DFT results

the electron-induced gas-phase heterolytic cleavage of ZrCl3(NSi2H6) to ZrCl3⁻ and NSi2H6⁺ with rearrangement of the cation was studied in B2GP-PLYP-D3(BJ)//ωB97X-D3(BJ) (remark: not checked against measurements; a ground state's spin is unsure; spin-contaminated), where its 0 K thermochemical limit for the reaction equals 9.26 eV. the gas-phase ion-pair formation e⁻ + GaF(OH) → Ga(OH)⁺ + F⁻ + e⁻ was studied in CCSD(T)//ωB97X-D3(BJ) (remark: not checked against measurements), where its 0 K thermochemical limit for the reaction equals 9.51 eV. the reaction SbH2I(g) + e⁻ → SbH2⁺(g) + I⁻(g) + e⁻ was studied in ωB97M-V//ωB97X-D3(BJ) (remark: not checked against measurements), where its 0 K thermochemical limit for the reaction equals 7.70 eV. Within r²SCAN-D4//ωB97X-D3(BJ), the gas-phase ion-pair formation e⁻ + Nb(NtBu)(NEt2) → Nb(NEt2)⁺ (rearranged) + NtBu⁻ + e⁻ (remark: not checked against measurements; a ground state's spin is unsure) is found to have a 0 K thermochemical limit for the reaction of 10.41 eV.